DFT results

Ag3Sb (space group Pmmn), +0.75% biaxial strain in the (010) plane
functional: DFT-r2SCAN
DOS near E_F (about ±0.2 eV): 0.189 states/eV per atom
strain energy: 0.656 meV atom⁻¹
average in-plane stress (tensile positive): 0.767 GPa

monoclinic In3AlP3Bi (space group Cm)
functional: DFT-r2SCAN
calculated density: 5.188 g/cm³
nearest-neighbor distance averaged over all atoms: 2.527 angstrom
unit-cell parameter a: 14.04 angstrom
b-axis lattice constant: 4.226 angstrom
cell length c: 7.373 angstrom
angle between the a and c axes of the conventional cell: 99.79 degrees